Computed values

MnP-type NiSi in Pnma, Ga substituting for Si, 1 in 16; r2SCAN+rVV10 (remark: doubtful: it includes the strain energy of another functional's geometry); substitution energy 0.20 eV
S2 Se1 Te1 Zr2 in Pm, nanosheet, 1-layer-thick film; r2SCAN+D3(BJ)-ATM; formation energy -1.53 eV per atom
orthorhombic GeS, nanosheet, 5 monolayers; PBE+rVV10L; cleavage energy 0.49 J/m²
ZrS2 in P21/c, (001) surface, 6.2 Å film; PET-MAD-S 1.6+D3(BJ) (machine-learned potential); surface energy 0.79 J/m²
Al2 C2 Hf3 Ti1 in P3m1, Zr-on-Ti substitution, site fraction 1/4; GGA-PBEsol; substitution energy -0.05 eV
S1 Se1 Sn1 in C2, Ti-on-Sn substitution (next to 2 S and 4 Se), site fraction 1/8; r²SCAN; lattice constant a 12.97 Å; lattice constant b 7.530 Å; lattice constant c 7.486 Å; mean distance from the doped site to its 6 nearest neighbours 2.572 Å; change in volume per atom -1.669 %
Hg2 O4 S1 in P2/c; GGA-PBEsol; hole mass (harmonic mean over directions) 0.495 m_e
(1 1 0)-oriented Nb1 O1 surface in Pm3̄m, thickness t = 9.9 Å; DFT-LDA; work function 2.86 eV
IrCu3Al5 in Imm2; PET-OMat-S (machine-learned potential); shear modulus (Hill average) 45.72 GPa; Young's modulus (Hill average) 120.5 GPa
(0 0 1)-oriented C1 N2 Ti3 surface in Immm, thickness t = 4.5 Å; WC; density of states within about 0.2 eV of the Fermi level 0.299 states/eV per atom
In4AlP3As2 in Cm; DFT-LDA; computed widest gap near the Fermi level 0.208 eV; computed gap between filled and empty levels 0.208 eV
Hf6 S6 Se1 Te5, nanosheet; GGA-PBE (remark: doubtful: it includes the strain energy of another functional's geometry); energy of mixing from HfSeS and HfTeS as such sheets 0.481 meV/atom
SnSiO4 in Pc; GGA-PBE (remark: doubtful); hole mass (harmonic mean over directions) 4.831 m_e
Ge2 Ir2 Ni1 Pd1 Si2 in Pm; r²SCAN (remark: doubtful: it includes the strain energy of another functional's geometry); formation energy -0.45 eV per atom
Mn1 O1 in R3̄m, neutral O vacancy, 28 atoms per supercell; DFT-LDA; net spin moment of the cell 0.000 μB; largest spin moment on one atom 4.600 μB
ordered Hf₀.₇₅Zr₀.₂₅Se₂ in C2/m, nanosheet, 1-layer-thick film; r2SCAN+D3(BJ); ionization potential 5.92 eV
C1 Nb1, (001) slab, ca. 9 Å thick, outermost niobium exchanged for zirconium; GGA-PBE; work function 3.36 eV
Nb1 S1 Se4 Te3 W3, nanosheet; GGA-PBEsol (remark: doubtful); work function 5.03 eV
rocksalt SnSe in Fm3̄m; rev-vdW-DF2; lattice constant a 6.017 Å; density 6.029 g/cm³; mean distance to the nearest neighbour 3.008 Å; mean distance from Sn to its 6 nearest neighbours 3.008 Å [observed: a = 6.02 Å (halite, 298 K); SnSe (Pnma): density 6.18 g/cm³ (theoretical (fully dense) density)]
RuCoNiAl in F-43m, (110) surface, 8.1 Å film; GGA-PBEsol; net magnetic moment 0.53 μB per atom
MoCr2Si6 in C222, neutral Cr-on-Mo antisite, 36-atom cell, from the pure elements; PET-OMat-S (machine-learned potential); formation energy 0.22 eV
Au1 I1 P2 in Pmma; PET-OMAD-S (machine-learned potential) (remark: doubtful: it relaxed to a cell whose proportions differ from the given one's by over 8%); volume 22.9 Å³ per atom
Al4 Cd1 O8 Zn1 in Cm, neutral O vacancy (site 8 of 8), 28-site supercell, all Δμ = 0 relative to the elemental phases; DFT-LDA (remark: doubtful: it includes the strain energy of another functional's geometry); formation energy 3.49 eV
Al1 C1 Cr1 Mo1 in P6₃mc, neutral Al antisite on the Mo site, 32-site supercell, all Δμ = 0 relative to the elemental phases; GGA-PBEsol; formation energy 0.85 eV
Al1 Ga1 Sc1 Si2 Ta1 in C2; SCAN; density of states within about 0.4 eV of the Fermi level 0.596 states/eV per atom
(1 0 0)-oriented Ge2 Ni1 Ti1 surface in Pmn2₁, thickness t = 7.7 Å; GGA-PBE (remark: doubtful: it includes the strain energy of another functional's geometry); surface energy 0.99 J/m²
CdInAlO4 in R3m, (11-20) surface, 8.4 Å film; GGA-PBE; electron affinity 4.71 eV
Pb3S2Se in I4/mmm, I substituting for S, 1 in 10; GGA-PBEsol; substitution energy 0.44 eV
(112̄0)-oriented Al1 B1 P2 surface in R3m, thickness t = 7.0 Å; revTPSS (remark: doubtful: it includes the strain energy of another functional's geometry); surface energy 0.67 J/m²
Au2 Cu1 Sc3 Si3 in Amm2; GGA-PBEsol; volume 16.3 Å³ per atom
W in Im-3m, (110) surface, 4.5 Å film; DFT-LDA (remark: doubtful: it includes the strain energy of another functional's geometry); surface energy 3.45 J/m² [observed: W (Im-3m): mean surface energy 2.9 J/m² (crystal-vapour)]
K3Sb in P63/mmc, (0001) surface, 16.0 Å film; DFT-LDA; electron affinity 2.09 eV [observed: K3Sb (hexagonal, P63/mmc): electron affinity 1.6 eV (n-type)]